Simulation summary

At the LDA level, a neutral In vacancy (next to 3 P and 1 Sb) in In3Al3P2Sb4 (P3m1) (36-atom cell) (remark: doubtful) shows a net spin magnetization integrated over the cell of 0.347 Bohr magnetons and a maximum spin magnetic moment on a single atom of 0.071 Bohr magnetons.